MnTiSb(100) (space group P4/nmm, No. 129), 8.1 Å film; PBEsol+DMFT; largest lasting moment of a d shell in the paramagnet: 1.286 μB; largest instantaneous moment of a d shell: 2.312 μB; mass enhancement of the quasiparticles: 1.881
Ni5GeAs (space group P4/mmm, No. 123); PBEsol+DMFT; largest lasting moment of a d shell in the paramagnet: 0.059 μB; largest instantaneous moment of a d shell: 0.996 μB
Ba4Fe3PbO12 (space group Im-3m); PBEsol+DMFT; largest lasting moment of a d shell in the paramagnet: 3.806 μB; largest instantaneous moment of a d shell: 3.959 μB
Pt3CoSe8 (space group R-3m, No. 166), Pd substitutional on Pt (Pd_Pt), 16.7% Pd; PBEsol+DMFT; largest lasting moment of a d shell in the paramagnet: 0.112 μB; largest instantaneous moment of a d shell: 1.329 μB
Ti5O9 (space group P-1, No. 2), Mg substitutional on Ti (Mg_Ti) (site 1 of 6), 1 in 10; PBEsol+DMFT (remark: doubtful: the result may have an error that comes from the set-up or the analysis); largest lasting moment of a d shell in the paramagnet: 0.031 μB; largest instantaneous moment of a d shell: 1.113 μB
HfZrVS6 (space group R3), neutral V-on-Hf antisite, 36-atom cell; PBEsol+DMFT; largest lasting moment of a d shell in the paramagnet: 1.200 μB; largest instantaneous moment of a d shell: 2.005 μB
K2NiF4-type SRO214; PBEsol+DMFT; largest lasting moment of a d shell in the paramagnet: 0.844 μB; largest instantaneous moment of a d shell: 1.735 μB; mass enhancement of the quasiparticles: 1.941
In2FeY6 (space group P-62m, No. 189); PBEsol+DMFT; largest lasting moment of a d shell in the paramagnet: 0.375 μB; largest instantaneous moment of a d shell: 1.847 μB
orthorhombic CuGeO3 (space group Pmma), Cr substituting for Ge, 1 in 6; PBEsol+DMFT (remark: not the ground state); largest lasting moment of a d shell in the paramagnet: 1.881 μB; largest instantaneous moment of a d shell: 2.251 μB
Sc6FeRu8Sn3 (space group P-31m), far pair; PBEsol+DMFT; largest lasting moment of a d shell in the paramagnet: 1.989 μB; largest instantaneous moment of a d shell: 2.356 μB
L10 IrTa, Nb substitutional on Ta (Nb_Ta), 25% Nb; PBEsol+DMFT; largest lasting moment of a d shell in the paramagnet: 0.089 μB; largest instantaneous moment of a d shell: 1.711 μB
Ti2NiFeO6 (space group R3, No. 146); PBEsol+DMFT; largest lasting moment of a d shell in the paramagnet: 3.805 μB; largest instantaneous moment of a d shell: 3.834 μB
orthorhombic ZnSiN2 (space group Pna21), Ni substituting for Zn, 1 in 8; PBEsol+DMFT; largest lasting moment of a d shell in the paramagnet: 1.858 μB; largest instantaneous moment of a d shell: 1.905 μB
NbTiSi2As2 (space group P4mm, No. 99), vanadium substitutional on Ti, 1 in 4; PBEsol+DMFT; largest lasting moment of a d shell in the paramagnet: 0.124 μB; largest instantaneous moment of a d shell: 1.829 μB
SnMnSb2O8 (space group Cmmm, No. 65), neutral vacant O site (Va_O) (next to 1 Mn, 1 Sb and 1 Sn), 24-atom cell; PBEsol+DMFT (remark: not the ground state); largest lasting moment of a d shell in the paramagnet: 4.794 μB; largest instantaneous moment of a d shell: 4.816 μB
Fe2Sr2OS2F2 (space group I4/mmm, No. 139); PBEsol+DMFT; largest lasting moment of a d shell in the paramagnet: 3.750 μB; largest instantaneous moment of a d shell: 3.786 μB
CoGe (cobalt monogermanide) (space group Pnma, No. 62), (001) surface, 6.0 Å film; PBEsol+DMFT; largest lasting moment of a d shell in the paramagnet: 0.189 μB; largest instantaneous moment of a d shell: 1.381 μB; mass enhancement of the quasiparticles: 1.391
CrHfP, thin (001)-oriented layer, about 8 Å thick, with Nb for the outermost Hf; PBEsol+DMFT; largest lasting moment of a d shell in the paramagnet: 0.883 μB; largest instantaneous moment of a d shell: 2.266 μB; mass enhancement of the quasiparticles: 1.511
SnNi8As2 (space group P-1, No. 2); PBEsol+DMFT; largest lasting moment of a d shell in the paramagnet: 0.118 μB; largest instantaneous moment of a d shell: 0.987 μB; mass enhancement of the quasiparticles: 1.475
WAlO4 (space group C2/m), Mo substituting for Al, 1 in 8; PBEsol+DMFT; largest lasting moment of a d shell in the paramagnet: 2.642 μB; largest instantaneous moment of a d shell: 2.860 μB
MnCu2GeS4 (space group I-42m, No. 121), Cd substitutional on Cu (Cd_Cu), 1 in 8; PBEsol+DMFT; largest lasting moment of a d shell in the paramagnet: 4.739 μB; largest instantaneous moment of a d shell: 4.768 μB
Mo3Sb (space group Pm-3n, No. 223); PBEsol+DMFT; largest lasting moment of a d shell in the paramagnet: 0.047 μB; largest instantaneous moment of a d shell: 1.764 μB; mass enhancement of the quasiparticles: 1.120
MnAl (space group Pm-3m); PBEsol+DMFT; largest lasting moment of a d shell in the paramagnet: 2.487 μB; largest instantaneous moment of a d shell: 2.916 μB
Pt14RhW (space group P4/mmm, No. 123), neutral vacant Pt site (Va_Pt) (site 1 of 5), 32-atom cell; PBEsol+DMFT; largest lasting moment of a d shell in the paramagnet: 0.310 μB; largest instantaneous moment of a d shell: 1.303 μB